Task: estimate the VASP (PBE-MBD) result for GeF3(CN).
Answer: molar volume 55.0 cm³/mol and ρ_calc 2.83 g/cm3